Computed values

the gas-phase dissociative electron attachment e⁻ + TiEtCl3 → TiCl3⁻ + C2H5 was studied in B2GP-PLYP-D3(BJ)//ωB97X-D3(BJ) (remark: not checked against measurements), where its Eth (thermochemical, 0 K) equals 0.24 eV.